Computed values

| formula | symmetry | case | method | result | observed |
|---|---|---|---|---|---|
| Ga2YSi2 | #164 | - | r²SCAN | crystallographic density Dx 4.707 g/cc; average distance from each atom to its closest neighbor 2.592 Å; unit cell dimension a 4.260 Å; c 6.387 Å; mean distance d_avg of the 12 nearest atoms from the Y site 3.143 Å | - |
| TiAuZn | P4mm | - | r²SCAN | crystallographic density Dx 10.74 g/cc; average distance from each atom to its closest neighbor 2.744 Å; unit cell dimension a 2.949 Å; c 11.02 Å; Au-site bond distance averaged over the first neighbor shell 2.953 Å | - |
| Al5Pt4Rh | #123 | - | r²SCAN | crystallographic density Dx 11.92 g/cc; average distance from each atom to its closest neighbor 2.636 Å; unit cell dimension a 3.020 Å; c 15.55 Å; mean distance d_avg of the 8 nearest atoms from the Pt site 2.652 Å | - |
| YAg2NaCl6 | #148 | - | r²SCAN | crystallographic density Dx 3.449 g/cc; average distance from each atom to its closest neighbor 2.669 Å; unit cell dimension a 6.826 Å; c 19.35 Å; mean distance d_avg of the 6 nearest atoms from the Na site 2.798 Å | - |
| HfTiO4 | Pmn21 | - | r²SCAN | crystallographic density Dx 6.301 g/cc; average distance from each atom to its closest neighbor 1.941 Å; unit cell dimension a 3.892 Å; unit cell dimension b 3.918 Å; c 10.04 Å; O-site bond distance averaged over the first neighbor shell 2.001 Å | HfTiO4 (Pbcn): density = 7.21 g/cm³ |
| FeMgO4 | #30 | - | r²SCAN | crystallographic density Dx 4.046 g/cc; average distance from each atom to its closest neighbor 1.792 Å; unit cell dimension a 4.803 Å; unit cell dimension b 4.504 Å; c 5.470 Å; mean distance d_avg of the 6 nearest atoms from the Fe site 1.859 Å | - |
| Zn2Pt4Y3Ca | #5 | - | r²SCAN | crystallographic density Dx 9.825 g/cc; average distance from each atom to its closest neighbor 2.734 Å; unit cell dimension a 7.145 Å; unit cell dimension b 8.381 Å; c 7.148 Å; β angle of the conventional unit cell 105.9 deg | - |
| LuHOSe | #11 | - | r²SCAN | crystallographic density Dx 7.097 g/cc; average distance from each atom to its closest neighbor 1.745 Å; unit cell dimension a 5.596 Å; unit cell dimension b 3.925 Å; c 6.328 Å; β angle of the conventional unit cell 114.2 deg | - |
| Hg2SeTe | #156 | - | r²SCAN | crystallographic density Dx 7.759 g/cc; average distance from each atom to its closest neighbor 2.742 Å; unit cell dimension a 4.509 Å; c 22.16 Å; mean distance d_avg of the 4 nearest atoms from the Hg site 2.766 Å | - |
| NaIrF6 | R-3 | +3% uniaxial strain along [1-100] | r²SCAN | crystallographic density Dx 4.635 g/cc; average distance from each atom to its closest neighbor 1.935 Å | - |
| yttrium orthoaluminate (YAlO3) | #11 | - | r²SCAN | crystallographic density Dx 4.069 g/cc; average distance from each atom to its closest neighbor 1.889 Å; unit cell dimension a 5.383 Å; unit cell dimension b 3.509 Å; c 7.506 Å; β angle of the conventional unit cell 109.4 deg | YAlO3 (orthorhombic perovskite, Pnma): density = 5.35 g/cm³ |
| Co2CeMgP2 | #164 | - | GGA-PBEsol | crystallographic density Dx 6.567 g/cc; average distance from each atom to its closest neighbor 2.425 Å; unit cell dimension a 3.934 Å; c 6.495 Å; mean distance d_avg of the 14 nearest atoms from the Ce site 3.119 Å | - |